Crystal & Space group & System & Theory & Remark & Electron affinity (EA) [eV] & experiment \\
\hline
In$_3$NAs$_2$ & No. 156 & (11$\bar{2}$0) facet, 4.0 Å thick film & DFT (PBE) & - & 3.78 & - \\
CuPt-ordered InAlP$_2$ & No. 160 & (11$\bar{2}$0) facet, 8.1 Å thick film & DFT (PBE) & - & 4.02 & - \\
rhombohedral BN & - & atomically thin sheet, N = 3 layers & rev-vdW-DF2 & doubtful & 1.85 & BN (cubic, F-43m): electron affinity = -0.3 eV \\
Te$_8$Se & No. 5 & (100) facet, 3.7 Å thick film & DFT (PBEsol) & - & 3.99 & - \\
Ta$_2$O$_5$ & No. 65 & (010) facet, 6.5 Å thick film & DFT (PBEsol) & - & 3.73 & Ta2O5 (phase not stated): electron affinity = 3.3 eV \\
wurtzite GaP & - & (11$\bar{2}$0) facet, 9.7 Å thick film & HSE06@PBE & - & 3.64 & GaP (F-43m): electron affinity = 4 eV (300 K) \\
BiSbTe$_3$ & No. 10 & atomically thin sheet, N = 2 layers & PBE+D3(BJ) & - & 4.35 & - \\
HfTiO$_4$ & No. 13 & (001) facet, 7.6 Å thick film & DFT (PBE) & - & 4.00 & - \\
rock-salt LiI & - & (001) facet, 14.8 Å thick film & DFT-LDA & - & 2.04 & LiI (Fm-3m): electron affinity = 1.4 eV \\
Ga$_2$PAs & No. 156 & (11$\bar{2}$0) facet, 9.8 Å thick film & HSE06@PBE & - & 3.63 & - \\
3R-MoSSe & - & atomically thin sheet, N = 4 layers & rev-vdW-DF2 & doubtful & 3.83 & - \\
YAlO3 & R-3c & (11-20) surface, 5.3 Å film & DFT-LDA & - & 2.77 & - \\